Computed values

1. rhombohedral NaLaTi2O6 (sodium lanthanum titanate) in R3: DFT-r2SCAN NN Ti–O separation 1.89 angstrom, NN La–O separation 2.44 angstrom, NN Na–O separation 2.45 angstrom
2. LaIrGa5 in P4/mmm: DFT-r2SCAN NN Ir–Ga separation 2.57 angstrom, closest Ga–Ga contact distance 2.64 angstrom, NN La–Ga separation 3.11 angstrom
3. monoclinic PuAcLa2O8 in P2/m: DFT-r2SCAN NN Pu–O separation 1.94 angstrom, NN La–O separation 2.35 angstrom, NN Ac–O separation 2.47 angstrom
4. rhombohedral Co3Zr2Ge in R-3m: DFT-r2SCAN NN Co–Ge separation 2.42 angstrom, NN Zr–Co separation 2.84 angstrom
5. NiCu3 in R-3m: DFT-r2SCAN NN Ni–Cu separation 2.49 angstrom, closest Cu–Cu contact distance 2.50 angstrom
6. Sc2CoAs2 in P63/mmc: DFT-r2SCAN NN Co–As separation 2.34 angstrom, NN Sc–As separation 2.75 angstrom
7. cubic CuCoHfSc in F-43m: DFT-r2SCAN NN Hf–Co separation 2.76 angstrom, NN Sc–Co separation 2.76 angstrom, NN Sc–Cu separation 2.76 angstrom
8. hexagonal PdMg3Y3Ge2 in P-62m: DFT-r2SCAN NN Mg–Pd separation 2.76 angstrom, NN Mg–Ge separation 2.83 angstrom, NN Y–Pd separation 3.04 angstrom
9. AgPb2PuO6 in R3: r²SCAN+U NN Pu–O separation 2.02 angstrom, NN Ag–O separation 2.33 angstrom, NN Pb–O separation 2.52 angstrom
10. Ni8Si2P in C2/m: DFT-r2SCAN NN Ni–P separation 2.16 angstrom, NN Ni–Si separation 2.24 angstrom
11. rhombohedral ZnCd3Rb2F12 in R-3m: DFT-r2SCAN NN Zn–F separation 1.93 angstrom, NN Cd–F separation 2.16 angstrom, NN Rb–F separation 3.06 angstrom
12. rhombohedral RhCa4O6 in R-3c: DFT-r2SCAN NN Rh–O separation 2.01 angstrom, NN Ca–O separation 2.32 angstrom
13. V3PdAg in I4mm: DFT-r2SCAN closest V–V contact distance 2.55 angstrom, NN V–Pd separation 2.63 angstrom, NN V–Ag separation 2.79 angstrom
14. monoclinic In2TbPmTe4 in P2/m: r²SCAN+rVV10 NN Tb–Te separation 3.10 angstrom, NN Pm–Te separation 3.15 angstrom, NN In–Te separation 3.35 angstrom
15. Ca2Sc2Si2O in I4/mmm: DFT-r2SCAN NN Sc–O separation 2.15 angstrom, NN Ca–O separation 2.65 angstrom, NN Sc–Si separation 2.88 angstrom
16. orthorhombic MoWV6 in Amm2: DFT-r2SCAN closest V–V contact distance 2.58 angstrom, NN V–Mo separation 2.60 angstrom, NN V–W separation 2.60 angstrom
17. trigonal Pd3ZrMg2 in P-3m1: DFT-r2SCAN NN Mg–Pd separation 2.72 angstrom, NN Zr–Pd separation 2.72 angstrom
18. triclinic Au3Pd2Fe in P-1: DFT-r2SCAN closest Fe–Fe contact distance 2.67 angstrom, NN Fe–Pd separation 2.69 angstrom, NN Fe–Au separation 2.75 angstrom, NN Pd–Au separation 2.76 angstrom
19. Pd6Sb2As in P-62m: DFT-r2SCAN NN Pd–As separation 2.59 angstrom, NN Pd–Sb separation 2.66 angstrom
20. tetragonal Cd3AuMg2Sc2 in P-4m2: DFT-r2SCAN NN Sc–Au separation 2.92 angstrom, NN Sc–Cd separation 2.92 angstrom, NN Mg–Au separation 2.94 angstrom, NN Mg–Cd separation 2.94 angstrom
21. trigonal NpAgLiBr6 in P-31c: r²SCAN+U NN Li–Br separation 2.76 angstrom, NN Np–Br separation 2.78 angstrom, NN Ag–Br separation 2.89 angstrom
22. monoclinic C14H15N3 in Cc: r²SCAN+rVV10 NN H–N separation 1.01 angstrom, NN C–H separation 1.08 angstrom, NN C–N separation 1.31 angstrom
23. monoclinic Zn4Ir in C2/c: DFT-r2SCAN closest Zn–Zn contact distance 2.58 angstrom, NN Ir–Zn separation 2.60 angstrom
24. Sr2Pt4AgGa3 in P-4m2: DFT-r2SCAN NN Pt–Ga separation 2.48 angstrom, NN Pt–Ag separation 2.69 angstrom, NN Sr–Pt separation 3.19 angstrom
25. monoclinic CuRuLa2 in P21/m: DFT-r2SCAN NN Ru–Cu separation 2.70 angstrom, NN La–Ru separation 2.84 angstrom
26. orthorhombic CuSrAs2 in Cmcm: DFT-r2SCAN NN Cu–As separation 2.45 angstrom, NN Sr–As separation 3.21 angstrom
27. tetragonal Am5AgS8 in I-4: DFT-r2SCAN NN Ag–S separation 2.77 angstrom, NN Am–S separation 2.79 angstrom
28. rhombohedral Ag2PtCl6 (silver chloroplatinate) in R-3: r²SCAN+rVV10 NN Pt–Cl separation 2.33 angstrom, NN Ag–Cl separation 2.59 angstrom
29. K2MnSe3 in C2/c: r²SCAN+rVV10 NN Mn–Se separation 2.37 angstrom, NN K–Se separation 3.28 angstrom
30. tetragonal Y4Ge2N in I4/mmm: DFT-r2SCAN NN Y–N separation 2.29 angstrom, NN Y–Ge separation 2.93 angstrom
31. orthorhombic Cs4P3 in Cmcm: r²SCAN+rVV10 closest P–P contact distance 2.18 angstrom, NN Cs–P separation 3.58 angstrom
32. hexagonal Ga4ScSr in P6/mmm: DFT-r2SCAN closest Ga–Ga contact distance 2.42 angstrom, NN Sc–Ga separation 3.04 angstrom, NN Sr–Ga separation 3.46 angstrom